Formula	Space group	System	Method	Remark	A<sub>iso</sub>(⁶³Cu) [MHz]
cubic Y2O3	Ia-3	Cu on Y's site, charge -1, spin 1/2, on the Y site with 6 O at a mean 2.28 Å, about C1 symmetry, nucleus: Cu with 4 O at 1.96 to 2.13 Å, part of the defect and with the most spin	r²SCAN on HSE06 geometries	transition-metal guests' couplings missed their lab check; much of the isotropic part may be the PAW potential's error; the orbital term is left out, and may be large	-301